* Fe7WNi2 (space group Amm2): GGA-PBEsol average DOS within approximately ±0.4 eV of the Fermi level 0.879 states/eV per atom, near-EF spin polarization -4.91 %, maximum site-projected spin moment 2.488 μB, mixing energy relative to Fe4Ni and W4Ni in the Fmmm structure 7.394 meV per atom